Simulation summary

Formula & Symmetry & System & Method & Electron affinity [eV] \\
\hline
barium hexafluoridoplatinate(IV) (BaPtF$_6$) & R$\bar{3}$m, rhombohedral & (01$\bar{1}$2) surface, F termination above 2 F, from the bulk band edges & r2SCAN & 5.0 \\
PdBaF$_4$(100) & I4/mcm, tetragonal & 2 F termination above BaPd, from the bulk band edges & r2SCAN & 4.2 \\
bismuth scandium oxide (BiScO$_3$) & C2/m, monoclinic & (010) surface, BiScO$_3$ termination above BiScO$_3$, from the bulk band edges & HSE06 & 2.1 \\
brannerite-type magnesium metavanadate(001) & - & O termination above V, from the bulk band edges & HSE06 & 4.0 \\
yttrium(III) hydride (YH$_3$) & P6$_3$cm, hexagonal & (10$\bar{1}$0) surface, H termination above YH, H and YH$_3$, from the bulk band edges & r2SCAN & 2.8 \\
ordered Sb$_2$Se$_{0.75}$S$_{2.25}$(011) & P$\bar{1}$, triclinic & 2 S termination above Se, from the bulk band edges & r²SCAN+rVV10 & 4.7 \\
Sn$_2$CaO$_5$(001) & P$\bar{1}$, triclinic & O termination above O and Ca, from the bulk band edges & HSE06 & 4.5 \\
Cu2ZnGeSe2S2 & Fmm2, orthorhombic & (010)-oriented surface, terminated by ZnGeS2 over Cu2Se2, from the bulk band edges & HSE06 & 4.5 \\
CdCuAgSiS$_4$(112) & I$\bar{4}$, tetragonal & S termination above AgCuCdSi, from the bulk band edges & r2SCAN & 5.3 \\
CdZnSeS & R3m & (10-14) surface, ending in Cd over S, from the bulk band edges & r2SCAN & 3.8 \\
In$_3$SbS$_6$(101) & P2$_1$/m, monoclinic & half a layer of Sb termination above 3 S, from the bulk band edges & r²SCAN+rVV10 & 4.0 \\
Cd$_2$MgO$_3$(100) & Cmc2$_1$, orthorhombic & Cd termination above O, from the bulk band edges & r2SCAN & 4.8 \\